formula & symmetry & case & functional & work function [eV] \\
\hline
SrHfIr2Al (100) surface & I-4m2, #119 & 12.7 Å film & hybrid DFT (HSE06) & 3.5 \\
LaYInGa & #216 & (110)-oriented surface, slab thickness = 7.9 Å & hybrid DFT (HSE06) & 3.5 \\
Nb$_{6}$Ru$_{7}$ & #166 & (10$\bar{1}$1)-oriented surface, slab thickness = 13.1 Å & r²SCAN+SOC & 4.1 \\
Sc4IrCo2 & R-3m & (0001) surface, 14.2 Å film & DFT (r2SCAN) & 2.9 \\